First-principles data

- BaPd3Ga4 [P4/mmm, tetragonal], V_Ba^{×}, supercell of 32 atoms: HISS N(E) within ~0.4 eV of EF 0.367 states/eV per atom
- Ru2CoNiGe4 [Cm, monoclinic], (010) face, thickness t = 7.5 Å: DFT (r2SCAN) surface energy σ 1.63 J m-2